Q: What does PBEsol give for NbVO5 (niobium vanadium oxide) (space group P-1) (remark: doubtful)?
A: The conduction-band effective mass is 1.52 m₀.